formula, symmetry, theory, remark, result
Sr2MnTiO5, Ima2, DFT (r2SCAN), -, ⟨μ_spin(Mn)⟩ including induced moments 4.92 μB
Ag2InTe3, Cc, r²SCAN+rVV10, "metallic, and in good metals electrons carry most of the heat", bulk/shear modulus ratio 5.68; speed of longitudinal sound waves 3.06 km s⁻¹; S-wave velocity V_S 1.16 km s⁻¹; average sound speed v_avg 1.31 km s⁻¹; Debye characteristic temperature 123 K; amorphous limit of the lattice thermal conductivity 0.29 W/(m K)